## Y2Se3 [Fddd]
HSE06 with spin–orbit coupling results
intrinsic carrier concentration ni at T = 900 K: 5.3e+14 cm^-3

## β1-NiZn [P4/mmm]
r2SCAN with spin–orbit coupling results
remark: The undoped crystal's own electrons and holes change the coefficient by 10 μV/K or more up to 10²¹ per cm³ at 300 K, up to 10²¹ at 600 K and up to 10²¹ at 900 K, and the second set's often at heavier doping and lower temperature too. Those values, of which some even have their sign reversed, hang on the overlap, and on giving electrons and holes the same relaxation time
intrinsic carrier concentration ni at T = 300 K: 1.2e+22 cm^-3
intrinsic carrier concentration ni at T = 600 K: 1.2e+22 cm^-3
intrinsic carrier concentration ni at T = 900 K: 1.2e+22 cm^-3

## Sc2Te3 [C2/m]
HSE06 with spin–orbit coupling results
intrinsic carrier concentration ni at T = 300 K: 1.1e+17 cm^-3
intrinsic carrier concentration ni at T = 600 K: 3.2e+18 cm^-3
intrinsic carrier concentration ni at T = 900 K: 1.3e+19 cm^-3

## In2GeS4 [Pnma, No. 62]
r2SCAN with spin–orbit coupling results
remark: The undoped crystal's own electrons and holes change the coefficient by 10 μV/K or more up to 10¹⁸ per cm³ at 900 K, and the second set's often at heavier doping and lower temperature too. Those values hang on the gap, and on giving electrons and holes the same relaxation time. r2SCAN usually makes a gap too narrow. HSE06 gives these bands a gap of 1.30 eV
intrinsic carrier concentration ni at T = 600 K: 5.2e+15 cm^-3
intrinsic carrier concentration ni at T = 900 K: 2e+17 cm^-3

## AgSbTe2 [R-3m]
HSE06 with spin–orbit coupling results
intrinsic carrier concentration ni at T = 300 K: 1.7e+20 cm^-3
intrinsic carrier concentration ni at T = 600 K: 2.3e+20 cm^-3
intrinsic carrier concentration ni at T = 900 K: 3.1e+20 cm^-3

## CdPd3O4 [Pm-3n, No. 223]
r2SCAN with spin–orbit coupling results
remark: The undoped crystal's own electrons and holes change the coefficient by 10 μV/K or more up to 10²⁰ per cm³ at 300 K, up to 10²¹ at 600 K and up to 10²¹ at 900 K, and the second set's often at heavier doping and lower temperature too. Those values, of which some even have their sign reversed, hang on the overlap, and on giving electrons and holes the same relaxation time. r2SCAN can close a real gap
intrinsic carrier concentration ni at T = 300 K: 2e+20 cm^-3
intrinsic carrier concentration ni at T = 600 K: 4.1e+20 cm^-3
intrinsic carrier concentration ni at T = 900 K: 6.4e+20 cm^-3

## BiCdSe2I [C2/m, No. 12]
HSE06 with spin–orbit coupling results
intrinsic carrier concentration ni at T = 900 K: 1.2e+16 cm^-3

## InSbTe3 [P21/m]
HSE06 with spin–orbit coupling results
intrinsic carrier concentration ni at T = 300 K: 3.6e+19 cm^-3
intrinsic carrier concentration ni at T = 600 K: 6e+19 cm^-3
intrinsic carrier concentration ni at T = 900 K: 1e+20 cm^-3

## ScPSe4 [P-1, No. 2]
r2SCAN with spin–orbit coupling results
remark: The undoped crystal's own electrons and holes change the coefficient by 10 μV/K or more up to 10¹⁸ per cm³ at 900 K, and the second set's often at heavier doping and lower temperature too. Those values hang on the gap, and on giving electrons and holes the same relaxation time. r2SCAN usually makes a gap too narrow. HSE06 gives these bands a gap of 1.72 eV
intrinsic carrier concentration ni at T = 600 K: 2.1e+15 cm^-3
intrinsic carrier concentration ni at T = 900 K: 1.8e+17 cm^-3

## ordered GeTe0.75Se0.25 [R3m, No. 160]
HSE06 with spin–orbit coupling results
intrinsic carrier concentration ni at T = 300 K: 5.5e+15 cm^-3
intrinsic carrier concentration ni at T = 600 K: 8.7e+17 cm^-3
intrinsic carrier concentration ni at T = 900 K: 6.1e+18 cm^-3

## CdInAsS [R3m, No. 160]
HSE06 with spin–orbit coupling results
intrinsic carrier concentration ni at T = 600 K: 3.1e+15 cm^-3
intrinsic carrier concentration ni at T = 900 K: 9e+16 cm^-3

## SmCdGa [P-62m, No. 189]
r2SCAN with spin–orbit coupling results
remark: The undoped crystal's own electrons and holes change the coefficient by 10 μV/K or more up to 10²⁰ per cm³ at 300 K, up to 10²¹ at 600 K and up to 10²¹ at 900 K, and the second set's often at heavier doping and lower temperature too. Those values, of which some even have their sign reversed, hang on the overlap, and on giving electrons and holes the same relaxation time. r2SCAN can close a real gap. In the DFT code and without spin-orbit coupling, HSE06 gives these bands no gap
intrinsic carrier concentration ni at T = 300 K: 2.8e+20 cm^-3
intrinsic carrier concentration ni at T = 600 K: 3.3e+20 cm^-3
intrinsic carrier concentration ni at T = 900 K: 4.4e+20 cm^-3

## ZnWN2 [P63mc]
HSE06 with spin–orbit coupling results
intrinsic carrier concentration ni at T = 300 K: 1.6e+16 cm^-3
intrinsic carrier concentration ni at T = 600 K: 1.4e+18 cm^-3
intrinsic carrier concentration ni at T = 900 K: 8.6e+18 cm^-3

## Sr4RhNbO8 [Cmmm, No. 65]
r2SCAN with spin–orbit coupling results
intrinsic carrier concentration ni at T = 900 K: 6.4e+15 cm^-3

## RhF3 [R-3c, No. 167]
r2SCAN with spin–orbit coupling results
remark: The undoped crystal's own electrons and holes change the coefficient by 10 μV/K or more up to 10¹⁸ per cm³ at 900 K, and the second set's often at heavier doping and lower temperature too. Those values hang on the gap, and on giving electrons and holes the same relaxation time. r2SCAN usually makes a gap too narrow. HSE06 gives these bands a gap of 3.12 eV
intrinsic carrier concentration ni at T = 900 K: 4.4e+17 cm^-3

## BaSrSn [Pnma, No. 62]
r2SCAN with spin–orbit coupling results
remark: The undoped crystal's own electrons and holes change the coefficient by 10 μV/K or more up to 10¹⁹ per cm³ at 600 K and up to 10²⁰ at 900 K, and the second set's often at heavier doping and lower temperature too. Those values, of which some even have their sign reversed, hang on the gap, and on giving electrons and holes the same relaxation time. r2SCAN usually makes a gap too narrow. HSE06 gives these bands a gap of 0.33 eV
intrinsic carrier concentration ni at T = 300 K: 3.3e+16 cm^-3
intrinsic carrier concentration ni at T = 600 K: 2.3e+18 cm^-3
intrinsic carrier concentration ni at T = 900 K: 1.5e+19 cm^-3

## TiSnS3 [Pnma, No. 62]
HSE06 with spin–orbit coupling results
intrinsic carrier concentration ni at T = 600 K: 5.2e+16 cm^-3
intrinsic carrier concentration ni at T = 900 K: 1.4e+18 cm^-3

## AgGaGeSe4 [I-4]
r2SCAN with spin–orbit coupling results
intrinsic carrier concentration ni at T = 900 K: 4.3e+15 cm^-3

## LuBi2O4I [P4/mmm]
r2SCAN with spin–orbit coupling results
intrinsic carrier concentration ni at T = 900 K: 1.7e+16 cm^-3

## Ag6TaVS8 [P-4m2, No. 115]
HSE06 with spin–orbit coupling results
intrinsic carrier concentration ni at T = 900 K: 5.5e+15 cm^-3

## RuSbP [Pmn21]
HSE06 with spin–orbit coupling results
intrinsic carrier concentration ni at T = 300 K: 1.7e+14 cm^-3
intrinsic carrier concentration ni at T = 600 K: 2.1e+17 cm^-3
intrinsic carrier concentration ni at T = 900 K: 3.3e+18 cm^-3

## AgPdRhO4 [Imma, No. 74]
HSE06 with spin–orbit coupling results
intrinsic carrier concentration ni at T = 600 K: 2.3e+15 cm^-3
intrinsic carrier concentration ni at T = 900 K: 2.9e+17 cm^-3

## Ba5ZrN4F2 [Amm2, No. 38]
r2SCAN with spin–orbit coupling results
remark: The undoped crystal's own electrons and holes change the coefficient by 10 μV/K or more up to 10¹⁸ per cm³ at 900 K, and the second set's often at heavier doping and lower temperature too. Those values hang on the gap, and on giving electrons and holes the same relaxation time. r2SCAN usually makes a gap too narrow. HSE06 gives these bands a gap of 1.81 eV
intrinsic carrier concentration ni at T = 900 K: 5.8e+16 cm^-3

## Ba2HfSe4 [I4/mmm, No. 139]
HSE06 with spin–orbit coupling results
intrinsic carrier concentration ni at T = 600 K: 1.8e+15 cm^-3
intrinsic carrier concentration ni at T = 900 K: 1.3e+17 cm^-3

## ordered In0.5Al0.5Sb [R3m, No. 160]
HSE06 with spin–orbit coupling results
intrinsic carrier concentration ni at T = 600 K: 1.4e+15 cm^-3
intrinsic carrier concentration ni at T = 900 K: 7.6e+16 cm^-3

## Mg6Ge2Si [Immm, No. 71]
HSE06 with spin–orbit coupling results
intrinsic carrier concentration ni at T = 300 K: 1.6e+15 cm^-3
intrinsic carrier concentration ni at T = 600 K: 5.3e+17 cm^-3
intrinsic carrier concentration ni at T = 900 K: 5e+18 cm^-3

## BaIrP [P213, No. 198]
HSE06 with spin–orbit coupling results
intrinsic carrier concentration ni at T = 300 K: 1.2e+21 cm^-3
intrinsic carrier concentration ni at T = 600 K: 1.2e+21 cm^-3
intrinsic carrier concentration ni at T = 900 K: 1.2e+21 cm^-3

## MgHg2Cd2Se5 [I-4m2]
r2SCAN with spin–orbit coupling results
remark: The undoped crystal's own electrons and holes change the coefficient by 10 μV/K or more up to 10¹⁸ per cm³ at 600 K and up to 10¹⁹ at 900 K, and the second set's often at heavier doping and lower temperature too. Those values, of which some even have their sign reversed, hang on the gap, and on giving electrons and holes the same relaxation time. r2SCAN usually makes a gap too narrow. HSE06 gives these bands a gap of 0.86 eV
intrinsic carrier concentration ni at T = 300 K: 5.2e+14 cm^-3
intrinsic carrier concentration ni at T = 600 K: 1.5e+17 cm^-3
intrinsic carrier concentration ni at T = 900 K: 1.4e+18 cm^-3

## ZnAl2Te3Se [P1]
r2SCAN with spin–orbit coupling results
intrinsic carrier concentration ni at T = 900 K: 3.6e+14 cm^-3

## YInSeS [P-6m2]
HSE06 with spin–orbit coupling results
intrinsic carrier concentration ni at T = 600 K: 3.9e+14 cm^-3
intrinsic carrier concentration ni at T = 900 K: 4e+16 cm^-3

## Ca6Si2NF [Fm-3m]
r2SCAN with spin–orbit coupling results
remark: The undoped crystal's own electrons and holes change the coefficient by 10 μV/K or more up to 10¹⁸ per cm³ at 600 K and up to 10¹⁹ at 900 K, and the second set's often at heavier doping and lower temperature too. Those values hang on the gap, and on giving electrons and holes the same relaxation time. r2SCAN usually makes a gap too narrow. HSE06 gives these bands a gap of 0.66 eV
intrinsic carrier concentration ni at T = 300 K: 4e+15 cm^-3
intrinsic carrier concentration ni at T = 600 K: 5.5e+17 cm^-3
intrinsic carrier concentration ni at T = 900 K: 4.2e+18 cm^-3

## Rb2AgVS4 [Fddd, No. 70]
r2SCAN with spin–orbit coupling results
intrinsic carrier concentration ni at T = 900 K: 5.7e+16 cm^-3